Calculated properties

At the rev-vdW-DF2 level, Al(C2H5)3 adsorbed on Al-terminated Al3Ti(110) precovered with 17.9 Ti per nm² (1.4 nm² cell) (remark: the program warned about an electronic state; an adsorbed state may be short-lived; it may split as it lands) shows an adsorption-induced work function change of -0.50 eV and a highest adsorbate normal-mode frequency (harmonic approximation) of 3004 cm⁻¹.
According to r2SCAN+rVV10, PDMAT on bare Ti(0001) (associative (non-dissociative) adsorption at 0.84 nm⁻²) (remark: partly dissociated, with a bond stretched by over 18%; may include a change of the slab's magnetic state; the slab's magnetism is unchecked; the slab's magnetism is probably much exaggerated; at best metastable, as a reacted form is lower in r2SCAN+rVV10) has a work function change upon adsorption of -1.19 eV and an unsigned net spin moment of the adsorbate by Hirshfeld population analysis of 0.93 Bohr magnetons.